{"formula": "SrCa2Mg6Sb6", "sg": "P-31m, no. 162", "xc": "HSE06", "computed E_gap [eV]": 1.42}
{"formula": "Cu2CoBr4", "sg": "I-42m, no. 121", "xc": "PBEsol", "computed E_gap [eV]": 0.39}
{"formula": "Ba2MnZn2As2O2", "sg": "I4/mmm, no. 139", "case": "+0.5% (001) biaxial strain", "xc": "PBEsol+DMFT", "computed E_gap [eV]": 0.52}
{"formula": "Zn2SnSeS3", "sg": "Cm, no. 8", "xc": "evGW@r2SCAN", "computed E_gap [eV]": 3.27}
{"formula": "ordered Sn0.25Si0.25Ge0.5", "sg": "Pmm2, no. 25", "xc": "SCAN+rVV10", "computed E_gap [eV]": 0.00}
{"formula": "ScInGa2N4", "sg": "P3m1, no. 156", "xc": "HSE06", "computed E_gap [eV]": 2.24}
{"formula": "PdS6F2", "sg": "C2/m", "xc": "r2SCAN+rVV10", "computed E_gap [eV]": 1.29}
{"formula": "Cd2AsI", "sg": "I-42d", "case": "on the lattice of Cd2AsBr", "xc": "PBEsol+D3", "computed E_gap [eV]": 0.95}
{"formula": "Ti2C", "sg": "R-3m", "xc": "WC", "computed E_gap [eV]": 0.00}
{"formula": "YScAlN3", "sg": "P3m1", "case": "-1% uniaxial strain along [0001]", "xc": "LAK", "computed E_gap [eV]": 0.93}
{"formula": "MgHgZnSe3", "sg": "P3m1, no. 156", "case": "-3% (11-20) biaxial strain", "xc": "HSE06", "computed E_gap [eV]": 1.17}
{"formula": "CsLiHgTe2", "sg": "Cmme, no. 67", "xc": "r2SCAN", "computed E_gap [eV]": 2.09}
{"formula": "POFCl2", "sg": "P2_1/c, no. 14", "xc": "vdW-DF2", "computed E_gap [eV]": 5.40}
{"formula": "Ni7Ge", "sg": "Fm-3m", "xc": "WC", "computed E_gap [eV]": 0.00}
{"formula": "Hf2TaSe3Te3", "sg": "P3m1, no. 156", "case": "-1.5% (0001) biaxial strain", "xc": "HSE06+D3(BJ)", "computed E_gap [eV]": 0.00}
{"formula": "Sr6Bi3IBr2", "sg": "C2/m, no. 12", "xc": "DD-RSH-CAM", "computed E_gap [eV]": 1.62}